Calculated properties

crystal & space group & method & result \\
\hline
rhombohedral Na3In3IrO8 & R-3m & r2SCAN & valence-band hole effective mass within the ab plane 3.2 mₑ; c-axis hole effective mass 34 mₑ \\
ScTaAl & P4/nmm & r2SCAN & real part ε1 of the complex permittivity for 633 nm light -3.4; ε″(633 nm) 19 \\
orthorhombic Co5Si & Cmmm & r2SCAN & unscreened Drude plasma energy 5.76 eV; minimum unscreened plasma energy over polarizations 4.85 eV; lowest plasmon excitation energy 18.16 eV; −ε1/ε2 at 633 nm 0.25; solar absorptance αs (opaque) 36 %; luminous transmittance of a 10 nm thick film 28 % \\
monoclinic RbNiUS4 & P2_1/m & r2SCAN & mean atomic volume 24 Å^3/atom \\